non-crystalline InGaZnO4, O atom (bonded to 3 In; 3.21 Å from the defect) at an O vacancy (charge 0; the missing O was bonded to 2 In, 1 Ga and 1 Zn; nearest metals In at 1.9 Å, Zn at 2.0 Å, Ga at 2.0 Å, In at 2.1 Å and Zn at 3.3 Å); r2SCAN (remark: such values missed their lab check; a learned potential made the glass); ¹⁷O NMR quadrupolar coupling parameter C_Q: 4.41 MHz; EFG asymmetry parameter η: 0.58
amorphous indium gallium zinc oxide with an atomic ratio of In:Ga:Zn = 1:3:2, O atom (bonded to 1 In and 2 Ga; 3.16 Å from the defect) at interstitial H (charge +1; as a hydroxyl; nearest metals Ga at 2.3 Å, Zn at 2.4 Å, Zn at 2.7 Å, Zn at 2.7 Å and Ga at 3.2 Å); r2SCAN (remark: such values missed their lab check; a learned potential made the glass); ¹⁷O NMR quadrupolar coupling parameter C_Q: 4.76 MHz; EFG asymmetry parameter η: 0.73
amorphous In-Ga-Zn oxide (In:Ga:Zn = 1:1:2), O atom (bonded to 1 Ga and 2 Zn at 1.80 to 1.97 Å), defect-free, quenched sample 1; HSE06 on r2SCAN geometries (remark: such values missed their lab check; a learned potential made the glass); ¹⁷O NMR quadrupolar coupling parameter C_Q: 3.41 MHz
amorphous In-Ga-Zn oxide (In:Ga:Zn = 1:1:4), O atom (bonded to 1 Ga and 3 Zn; 2.90 Å from the defect) at an O vacancy (charge 0; the missing O was bonded to 1 In and 3 Zn; nearest metals Zn at 1.5 Å, Zn at 1.7 Å, In at 1.9 Å, Zn at 2.5 Å and Zn at 3.6 Å); LAK on r2SCAN geometries (remark: such values missed their lab check; a learned potential made the glass); ¹⁷O NMR quadrupolar coupling parameter C_Q: -2.76 MHz